Simulation summary

WReP [F-43m] by HSE06 hybrid DFT -> theoretical band gap 0.00 eV
Zr4Co2In5 [P2/m] by r2SCAN meta-GGA -> theoretical band gap 0.00 eV
NaReN2 [P-6m2] by r2SCAN meta-GGA -> theoretical band gap 0.25 eV
Ni2SnF6 [P-31m] by r2SCAN+rVV10 -> theoretical band gap 2.77 eV